rev-vdW-DF2 predicts that Mg_5 cluster on the clean m-HfO2(-111) surface (lowest form found, unreacted with the surface) (remark: the same calculation in r2SCAN+rVV10 missed its lab check; a cluster changed between flat and heaped in this method) has an energy per atom relative to the bulk metal of 0.38 eV, a per-atom atomization energy of the supported cluster, to free atoms and the bare surface of 0.99 eV and a fragmentation energy into adsorbed clusters of 3 and 2 atoms of 0.74 eV.